Calculated properties

We ran DFT (r2SCAN) on As3 Be4 Rb1 [P4/mmm, no. 123] (in the unit cell of KBe$_{4}$As$_{3}$) and found that its calculated band gap is 0.85 eV.
When Ga2 N1 P1 [P4/mmm, no. 123] ((001) in-plane biaxial strain of +1.2%) is calculated with rev-vdW-DF2, the average volume per atom is 13.8 A^3/atom.
We ran TM on Ge1 Ru1 [Pm$\bar{3}$m, no. 221] and found that its average volume per atom is 13.5 A^3/atom.
When Mg2ScTi3C2Sn2 [Fmmm] is calculated with hybrid DFT (HSE06), the density of states within about 0.4 eV of the Fermi energy is 0.476 states/eV per atom, the frequency of the highest optical mode at Γ in the computed cell is 624.0 cm^-1 and the mixing enthalpy with respect to P4/mmm MgSc$_{2}$CSn and P4/mmm MgTi$_{2}$CSn is 23.23 meV per atom.
Experiment gives unstrained SiO2 (amorphous, fused silica) a refractive index of 1.45 (visible). Experiment gives unstrained SiO2 (α-quartz, P3121) an exciton binding energy of 0.6 eV (single crystal, approximate, absorption edge minus first exciton peak). When orthorhombic tridymite (SiO2) [C2221] (-1% biaxial strain in the (001) plane) is calculated with HSE06+BSE, the binding energy of the first direct exciton is 1.351 eV and the refractive index at λ = 589 nm from the Bethe–Salpeter equation is 1.546.
We ran revTPSS on Pd2 Ta3 [I4/mmm, no. 139] and found that its average volume per atom is 16.4 A^3/atom.
We ran PET-MAD-S 1.6 (machine-learned potential) on F6 Ga1 Li1 Sn1 [P312, no. 149] (remark: without LO-TO splitting) and found that its highest optical phonon frequency at Γ is 529 cm^-1.
When Ga1 In4 N5 [Immm, no. 71] is calculated with r²SCAN+D3(BJ)-ATM, the average volume per atom is 11.9 A^3/atom.